Calculated properties

* a free-standing (100) film of 6 cation layers cut from polar orthorhombic (Pca21) ZrO2, polar axis c, at -1.5% biaxial strain, bare: PBEsol on r²SCAN+rVV10 geometries (remark: not checked against measurements) surface energy γ (mean of both faces, relative to the equally strained crystal) 1.48 J/m², E_rel (ref. bulk m-phase, P21/c, at zero strain) 449.7 meV per cation, total energy of the uncleaved crystal at matching strain relative to that of undeformed monoclinic bulk (space group P21/c) 65.0 meV per cation, vacuum-level difference ΔE_vac between the two sides (absolute value) 0.00 eV
* vacuum-separated Hf0.5Zr0.5O2 (100) slab containing 6 cation planes and constructed from the antipolar orthorhombic structure (space group Pbca), indexed on a 10.0 × 5.2 × 5.1 Å cell, Hf and Zr in alternate planes, at +3% biaxial strain, bare: HSE06 on r²SCAN+rVV10 geometries (remark: not checked against measurements) surface energy γ (mean of both faces, relative to the equally strained crystal) 1.64 J/m², E_rel (ref. bulk m-phase, P21/c, at zero strain) 619.5 meV per cation, total energy of the uncleaved crystal at matching strain relative to that of undeformed monoclinic bulk (space group P21/c) 139.0 meV per cation, vacuum-level difference ΔE_vac between the two sides (absolute value) 0.00 eV
* a free-standing (101) film of 5 cation layers cut from tetragonal (P42/nmc) HfO2, indexed on a 3.6 × 3.6 × 5.2 Å cell, with 3 H2O taken up on each face per 45 Å² cell: r²SCAN on r²SCAN+rVV10 geometries (remark: the same calculation in r2SCAN+rVV10 missed its lab check; it may have no barrier to the lower form; only metastable) surface energy γ (mean of both faces, relative to the crystal and free H2O at 0 K) -0.08 J/m², average adsorption energy E_ads per H2O molecule, referenced to the clean slab (negative if favourable) -1.302 eV